WC run on MgAl2Te4 (space group I422, No. 97), under an applied pressure of 4 GPa finished: near-Fermi-level density of states (DOS, window half-width ≈ 0.2 eV) = 0.073 states/eV per atom
DFT (r2SCAN) run on WAs2 (space group C2/m), +2.4% biaxial strain in the (001) plane, other dimensions held finished: near-Fermi-level density of states (DOS, window half-width ≈ 0.2 eV) = 0.425 states/eV per atom, strain energy per atom = 19.96 meV atom⁻¹, average of the two in-plane principal stresses (tension taken as positive) = 7.338 GPa
DFT (PBEsol) run on L12 PuPt3 (remark: doubtful) finished: near-Fermi-level density of states (DOS, window half-width ≈ 0.2 eV) = 3.308 states/eV per atom, spin polarization near EF = -32.87 %, maximum spin magnetic moment on a single atom = 0.127 Bohr magnetons
HSE12+SOC run on Au2CuSn (space group R3m) finished: near-Fermi-level density of states (DOS, window half-width ≈ 0.2 eV) = 0.257 states/eV per atom, average Fermi velocity = 12.34 10⁵ m/s
optB88-vdW run on PdSn3 (space group Pmmn) (remark: doubtful: the k-mesh, or the interpolation on it, may be too coarse) finished: near-Fermi-level density of states (DOS, window half-width ≈ 0.2 eV) = 0.466 states/eV per atom
DFT-LDA run on YPd4Cu2Si (space group R-3m, No. 166), (0001) plane strained biaxially by +1.5%, remaining dimensions unchanged finished: near-Fermi-level density of states (DOS, window half-width ≈ 0.2 eV) = 0.479 states/eV per atom
DFT (PBEsol) run on YS2 (yttrium disulfide) (space group P42/mnm, No. 136) finished: near-Fermi-level density of states (DOS, window half-width ≈ 0.2 eV) = 1.214 states/eV per atom
DFT (r2SCAN) run on LaCuO3 (space group Pm-3m) finished: near-Fermi-level density of states (DOS, window half-width ≈ 0.2 eV) = 0.220 states/eV per atom, Voigt–Reuss–Hill shear modulus = 96.99 GPa, VRH-averaged elastic modulus E = 249.2 GPa, stiffness matrix element C11 = 339.0 GPa, stiffness matrix element C12 = 119.4 GPa, stiffness matrix element C44 = 89.28 GPa
DFT (PBEsol) run on In2B2NAs3 (space group Amm2, No. 38), under an applied pressure of 9 GPa finished: near-Fermi-level density of states (DOS, window half-width ≈ 0.2 eV) = 0.399 states/eV per atom
DFT (PBEsol) run on Sc2MoS (space group R-3m) finished: near-Fermi-level density of states (DOS, window half-width ≈ 0.2 eV) = 1.211 states/eV per atom, average Fermi velocity = 2.154 10⁵ m/s, spin polarization near EF = -8.32 %, maximum spin magnetic moment on a single atom = 0.369 Bohr magnetons
TASK run on La2Pt4InCd3 (space group P-4m2) (remark: doubtful) finished: near-Fermi-level density of states (DOS, window half-width ≈ 0.2 eV) = 0.455 states/eV per atom
DFT (PBEsol) run on FeMn2S4 (space group C2/m, No. 12) finished: near-Fermi-level density of states (DOS, window half-width ≈ 0.2 eV) = 0.610 states/eV per atom, spin polarization near EF = 14.87 %, Voigt–Reuss–Hill shear modulus = 100.3 GPa, VRH-averaged elastic modulus E = 242.4 GPa, maximum spin magnetic moment on a single atom = 0.928 Bohr magnetons, Poisson's ratio (Hill) = 0.209
TPSS run on NbIr2 (space group P6/mmm, No. 191) finished: near-Fermi-level density of states (DOS, window half-width ≈ 0.2 eV) = 1.113 states/eV per atom, average Fermi velocity = 4.668 10⁵ m/s
DFT (r2SCAN) run on Mn4Ir2Co (space group R-3m), on the lattice of Ti4Ir2Co finished: near-Fermi-level density of states (DOS, window half-width ≈ 0.2 eV) = 1.147 states/eV per atom, spin polarization near EF = -18.98 %, maximum spin magnetic moment on a single atom = 3.999 Bohr magnetons
rev-vdW-DF2 run on Sc4SeS2 (space group R-3m) finished: near-Fermi-level density of states (DOS, window half-width ≈ 0.2 eV) = 0.586 states/eV per atom
DFT (PBEsol) run on MoCr4Al (space group F-43m), +1.5% uniaxial strain along [110] finished: near-Fermi-level density of states (DOS, window half-width ≈ 0.2 eV) = 0.629 states/eV per atom, strain energy per atom = 2.464 meV atom⁻¹, σ (uniaxial, tension positive) = 4.095 GPa
DFT (r2SCAN) run on HfNbCoSi2 (space group I-4m2) finished: near-Fermi-level density of states (DOS, window half-width ≈ 0.2 eV) = 1.058 states/eV per atom
TM run on GeSe (germanium selenide) (space group Pmma, No. 51) finished: near-Fermi-level density of states (DOS, window half-width ≈ 0.2 eV) = 0.087 states/eV per atom
DFT (r2SCAN) run on NiBiNO (space group P4/nmm, No. 129), under an applied pressure of 12 GPa finished: near-Fermi-level density of states (DOS, window half-width ≈ 0.2 eV) = 0.218 states/eV per atom
DFT (r2SCAN) run on CoAl6Ge2 (space group P-6) finished: near-Fermi-level density of states (DOS, window half-width ≈ 0.2 eV) = 0.274 states/eV per atom
DFT (PBEsol) run on Cr2AuN (space group Pmmn, No. 59) (remark: not the ground state; doubtful) finished: near-Fermi-level density of states (DOS, window half-width ≈ 0.2 eV) = 0.833 states/eV per atom
hybrid DFT (HSE06) run on La4SnTeSe2 (space group I4/mmm, No. 139) finished: near-Fermi-level density of states (DOS, window half-width ≈ 0.2 eV) = 0.326 states/eV per atom
DFT (PBEsol) run on VHfCN (space group R3m), +0.75% uniaxial strain along [1-100] finished: near-Fermi-level density of states (DOS, window half-width ≈ 0.2 eV) = 0.445 states/eV per atom, average Fermi velocity = 4.056 10⁵ m/s, strain energy per atom = 0.783 meV atom⁻¹, σ (uniaxial, tension positive) = 3.350 GPa
DFT (r2SCAN) run on Ti2PSb (space group P63/mmc), -2% uniaxial strain along [11-20] finished: near-Fermi-level density of states (DOS, window half-width ≈ 0.2 eV) = 0.355 states/eV per atom, strain energy per atom = 3.828 meV atom⁻¹, σ (uniaxial, tension positive) = -3.098 GPa